## insertion reaction NbI5 + SiCl2 → Nb(SiCl2I)I4 in the gas phase
ωB97X-D3(BJ) results
distance between the Nb and I atoms of the reacting bond in the first reactant: 2.60 Å
Nb–I Mayer bond order in the first reactant (reacting bond): 1.27
q_Hirshfeld(Nb) in the first reactant: 0.46 e